Calculated properties

## gas-phase reaction SbH2Me → SbH + CH4
PBE0-D3(BJ) results
remark: not checked against measurements; the products need a change of spin
single-step barrier height in enthalpy at 298 K: 179.1 kJ/mol
one-step activation entropy at 298 K and 1 bar: 5 J/(mol K)

## the gas-phase reaction InH2(NiPr2) → InH + HNiPr2
ωB97M-V//PBE0-D3(BJ) results
remark: not checked against measurements
single-step barrier height in enthalpy at 298 K: 205.4 kJ/mol
ΔG^‡ for one step at 298 K, 1 bar: 203 kJ/mol
ΔG^‡ for one step at 500 K, 1 bar: 203 kJ/mol
ΔG^‡ for one step at 700 K, 1 bar: 204 kJ/mol

## silyl-transfer reaction Rh(CH₂CHCH₂)₃ + SiH₄ → Rh(CH₂CHCH₂)₂(SiH₃) + CH₃CHCH₂ in the gas phase
ωB97M-V//ωB97X-D3(BJ) results
remark: not checked against measurements; part of the path wasn't followed, so the barrier may be higher
activation enthalpy at 298 K relative to the separated reactants on the singlet surface: 53.9 kJ/mol

## the gas-phase silylation SiCl(CH3)3 + SiH4 → CH3Si(CH3)2SiH3 + HCl
CCSD(T)//ωB97X-D3(BJ) results
remark: not checked against measurements
activation enthalpy at 298 K relative to the separated reactants on the singlet surface: 254.5 kJ/mol

## insertion reaction SiH₂I₂ + SiCl₂ → SiHCl₂SiHI₂ in the gas phase
PW6B95-D3(BJ)//ωB97X-D3(BJ) results
remark: the same calculation in ωB97M-V missed its lab check on activation energies
activation enthalpy at 298 K relative to the separated reactants on the singlet surface: 50.6 kJ/mol

## the gas-phase protolysis Cu(Me-amd) + N2H4 → Cu(NH2NH) + HMe-amd, HMe-amd: N,N'-dimethylacetamidine, Me-amd: N,N'-dimethylacetamidinate
PBE0-D3(BJ)//ωB97X-D3(BJ) results
remark: the same calculation in ωB97M-V missed its lab check on activation energies; the saddle lies below the separated products
activation enthalpy at 298 K relative to the separated reactants on the singlet surface: -90.2 kJ/mol

## gas-phase oxidative addition CoCp(CO) + HCl → CoHCpCl(CO)
PW6B95-D3(BJ)//ωB97X-D3(BJ) results
remark: the same calculation in ωB97M-V missed its lab check on activation energies
enthalpy barrier at 298 K with respect to the free reactants on the triplet potential energy surface: 38.1 kJ/mol

## gas-phase proton-transfer reaction WO₂Cl₂ + HCOOH → WO₂(HCOO)Cl + HCl
PW6B95-D3(BJ)//ωB97X-D3(BJ) results
remark: the same calculation in ωB97M-V missed its lab check on activation energies; a lower saddle may exist
activation enthalpy at 298 K relative to the separated reactants on the singlet surface: 29.9 kJ/mol

## gas-phase reaction BHI2 → BI + HI
rev-vdW-DF2//PBE0-D3(BJ) results
remark: the same calculation in ωB97M-V missed its lab check on main-group barriers; the saddle lies below the separated products
activation enthalpy of an individual reaction step at 298 K: 328.1 kJ/mol

## the gas-phase reaction Ru(EtCp)(dmpd) + Si(NH2)4 → Ru(NHSi(NH2)3)(EtCp) + Hdmpd, second reactant: a molecular model of an amino group; surface modeled: silicon nitride; Hdmpd: 2,4-dimethyl-1,3-pentadiene, dmpd: 2,4-dimethylpentadienyl
PBE0-D3(BJ)//ωB97X-D3(BJ) results
remark: not checked against measurements; the saddle lies below the separated products
activation enthalpy at 298 K relative to the separated reactants on the singlet surface: 86.5 kJ/mol

## gas-phase reaction Al(CH3CH(CH3)O)(CH3)2 + SiH3NHSiH3 → Al(N(SiH3)2)(CH3)2 + CH3CH(CH3)OH, second reactant: a molecular model of an imide bridge; surface modeled: silicon nitride
ωB97M-V//ωB97X-D3(BJ) results
remark: not checked against measurements; the saddle lies below the separated products
activation enthalpy at 298 K relative to the separated reactants on the singlet surface: -29.7 kJ/mol

## gas-phase reaction Al(OMe)3 + H2S → Al(OMe)2(SH) + MeOH
r²SCAN-D4//PBE0-D3(BJ) results
remark: not checked against measurements; the saddle lies below the separated products; the reactants first form a complex; the barrier from the reactants' complex may be much higher
ΔH‡ (298 K), one step, relative to separated reactants: -36.8 kJ/mol

## gas-phase proton-transfer reaction SiHCl₃ + (CH₃)₂NNH₂ → SiCl₃NHN(CH₃)₂ + H₂
ωB97M-V//ωB97X-D3(BJ) results
remark: this method missed its lab check on activation energies
activation enthalpy at 298 K relative to the separated reactants on the singlet surface: 146.2 kJ/mol

## gas-phase abstraction Ir(MeCp)(cod) + OH → Ir(cyclo[CH2CH2CHCHCH2CHCHCH])(MeCp) + H2O, cod: 1,5-cyclooctadiene
PW6B95-D3(BJ)//ωB97X-D3(BJ) results
remark: the same calculation in ωB97M-V missed its lab check on activation energies
activation enthalpy at 298 K relative to the separated reactants on the doublet surface: -31.4 kJ/mol

## gas-phase reaction BHCl2 → BCl + HCl
r²SCAN-D4//PBE0-D3(BJ) results
remark: the same calculation in ωB97M-V missed its lab check on main-group barriers; the saddle lies below the separated products
activation enthalpy of an individual reaction step at 298 K: 340.1 kJ/mol

## the gas-phase reaction Si(CH3)3(OCH3) + cyclo[OSiH2OSiH2OSiH2OSiH2] → Si(CH3)3(OSiH2OSiH2OSiH2OSiH2OCH3), second reactant: a molecular model of a siloxane ring of four Si; surface modeled: silica
PBE0-D3(BJ)//ωB97X-D3(BJ) results
remark: not checked against measurements
activation enthalpy at 298 K relative to the separated reactants on the singlet surface: 96.0 kJ/mol

## the gas-phase reaction Pt(CH3)2(cod) → Pt(cyclo[CH2CH2CHCHCH2CHCHCH])(CH3) + CH4, cod: 1,5-cyclooctadiene
rev-vdW-DF2//PBE0-D3(BJ) results
remark: the same calculation in ωB97M-V missed its lab check on main-group barriers; a bond opens before this saddle, over an unknown barrier
activation enthalpy of an individual reaction step at 298 K: 214.5 kJ/mol

## gas-phase reaction WF6 + Si(NH2)(OSiH3)3 → W(NHSi(OSiH3)3)F5 + HF, second reactant: a molecular model of an amino group on oxide; surface modeled: silicon oxynitride
ωB97M-V//ωB97X-D3(BJ) results
remark: not checked against measurements
activation enthalpy at 298 K relative to the separated reactants on the singlet surface: 87.1 kJ/mol

## the gas-phase reaction SiMe2Cl2 + NH3 → SiMe2Cl(NH2) + HCl
ωB97M-V//PBE0-D3(BJ) results
remark: not checked against measurements; the barrier from the reactants' complex may be much higher
ΔH‡ (298 K), one step, relative to separated reactants: 40.8 kJ/mol
single-step activation free energy from separated reactants at 298 K and 1 bar: 85 kJ/mol
single-step activation free energy from separated reactants at 500 K and 1 bar: 117 kJ/mol
single-step activation free energy from separated reactants at 700 K and 1 bar: 149 kJ/mol

## gas-phase abstraction Cu(iPr-amd) + OH → Cu(CH3CH(CH2)NC(CH3)NCH(CH3)CH3) + H2O, iPr-amd: N,N'-diisopropylacetamidinate
ωB97M-V//ωB97X-D3(BJ) results
remark: this method missed its lab check on activation energies
activation enthalpy at 298 K relative to the separated reactants on the doublet surface: -76.8 kJ/mol

## gas-phase reaction Al(NHMe)3 → AlH(NHMe)2 + HN=CH2
ωB97M-V//PBE0-D3(BJ) results
remark: not checked against measurements
single-step barrier height in enthalpy at 298 K: 189.5 kJ/mol
ΔG^‡ for one step at 298 K, 1 bar: 191 kJ/mol
ΔG^‡ for one step at 500 K, 1 bar: 192 kJ/mol
ΔG^‡ for one step at 700 K, 1 bar: 194 kJ/mol

## oxidative addition reaction [Rh(acac)] + NH₃ → [RhH(acac)(NH₂)] in the gas phase, acac: acetylacetonate
CCSD(T)//ωB97X-D3(BJ) results
remark: the same calculation in ωB97M-V missed its lab check on activation energies; a ground state's spin is unsure; its basis overbinds saddles with such heavy atoms, so the barrier is probably too low
activation enthalpy at 298 K relative to the separated reactants on the singlet surface: -35.0 kJ/mol

## gas-phase reaction Al(N(CH3)2)2(CH3O) → AlH(N(CH3)2)(CH3O) + CH3NCH2
CCSD(T)//PBE0-D3(BJ) results
remark: the same calculation in ωB97M-V missed its lab check on main-group barriers
activation enthalpy of an individual reaction step at 298 K: 180.7 kJ/mol

## gas-phase reaction Ti(NEtMe)4 + H2O → Ti(NEtMe)3(OH) + HNEtMe
ωB97M(2)//PBE0-D3(BJ) results
remark: not checked against measurements; the barrier from the reactants' complex may be much higher
ΔH‡ (298 K), one step, relative to separated reactants: 2.0 kJ/mol

## homogeneous gas-phase ligand-transfer reaction MoOCl₄ + SiH₃N(CH₃)₂ → MoO(N(CH₃)₂)Cl₃ + SiH₃Cl
ωB97M-V//ωB97X-D3(BJ) results
remark: not checked against measurements
activation enthalpy at 298 K relative to the separated reactants on the singlet surface: 16.7 kJ/mol

## gas-phase reaction SiH3N(C(CH3)(NCH(CH3)2))(CH(CH3)2) → CH3CH(CH3)NC(CH3)NC(CH3)CH3 + SiH4
r²SCAN+rVV10//PBE0-D3(BJ) results
remark: the same calculation in ωB97M-V missed its lab check on main-group barriers
activation enthalpy of an individual reaction step at 298 K: 204.1 kJ/mol

## gas-phase protolysis Rh(C2H4)2(acac) + HCOOH → Rh(C2H4)2(HCOO) + Hacac, Hacac: acetylacetone (enol), acac: acetylacetonate
PBE0-D3(BJ)//ωB97X-D3(BJ) results
remark: the same calculation in ωB97M-V missed its lab check on activation energies; the saddle lies below the separated products
activation enthalpy at 298 K relative to the separated reactants on the singlet surface: -9.5 kJ/mol

## the gas-phase abstraction NbF5 + H → NbF4 + HF
PBE0-D3(BJ)//ωB97X-D3(BJ) results
remark: the same calculation in ωB97M-V missed its lab check on activation energies
activation enthalpy at 298 K relative to the separated reactants on the doublet surface: 50.6 kJ/mol

## gas-phase reaction BiH2(NEt2) → BiH2(NHEt) + C2H4
PBE0-D3(BJ) results
remark: not checked against measurements
single-step barrier height in enthalpy at 298 K: 229.0 kJ/mol
one-step activation entropy at 298 K and 1 bar: 0 J/(mol K)

## gas-phase proton-transfer reaction SiH₂Cl₂ + (CH₃)₂NNH₂ → SiHCl₂NHN(CH₃)₂ + H₂
CCSD(T)//ωB97X-D3(BJ) results
remark: the same calculation in ωB97M-V missed its lab check on activation energies
activation enthalpy at 298 K relative to the separated reactants on the singlet surface: 145.7 kJ/mol

## the gas-phase reaction Al(C2H5)2F → AlH(C2H5)F + C2H4
CCSD(T)//PBE0-D3(BJ) results
remark: the same calculation in ωB97M-V missed its lab check on main-group barriers
activation enthalpy of an individual reaction step at 298 K: 145.7 kJ/mol

## gas-phase reaction Si(CH3)3(NHSi(CH3)3) + Si(OH)(NH2)3 → Si(CH3)3(OSi(NH2)3) + Si(CH3)3(NH2), second reactant: a molecular model of a silanol on nitride; surface modeled: silicon nitride
PBE0-D3(BJ)//ωB97X-D3(BJ) results
remark: not checked against measurements
activation enthalpy at 298 K relative to the separated reactants on the singlet surface: 79.9 kJ/mol